Simulation summary

Li2Si (01-12) (space group R-3m, #166)
functional: r²SCAN+rVV10
specific surface energy: 0.6 J/m2

NiTa5 (20-1) (space group C2/m, #12), spin polarization neglected
functional: r²SCAN
specific surface energy: 2.5 J/m2

SnC6P2H18Cl4 (110) (space group P21/c, #14)
functional: r²SCAN+rVV10
specific surface energy: 0.2 J/m2

ordered Mg0.8Cd0.2Se (010) (space group Cmc21, #36)
functional: r²SCAN+rVV10
specific surface energy: 0.5 J/m2

Cu3Au-type Ir3Ta (211)
functional: r²SCAN
specific surface energy: 3.4 J/m2

NbTe3 (102) (space group P21/m, #11)
functional: r²SCAN+rVV10
remark: perhaps lowered by a distortion
specific surface energy: 0.2 J/m2

thorium dodecaboride (111) (space group Fm-3m, #225)
functional: r²SCAN+rVV10
specific surface energy: 2.8 J/m2

SrNi2As2O8 (100) (space group I41cd, #110)
functional: r²SCAN+U
remark: may be polar
specific surface energy: 1.2 J/m2